Within DFT (r2SCAN), monoclinic thallium ruthenium fluoride TlRuF₅ (No. 15) is found to have a volume of 16.3 Å³/atom.

monoclinic strontium lead tin telluride SrPb₂Sn₃Te₆ (No. 12) was studied in r2SCAN+rVV10, where its volume equals 33.6 Å³/atom.

Within DFT (r2SCAN), CaIr4B4 (P42/n) is found to have a volume of 12.7 Å³/atom.

Within DFT (r2SCAN), CoPd2Cu (P4/mmm) is found to have a volume of 13.2 Å³/atom.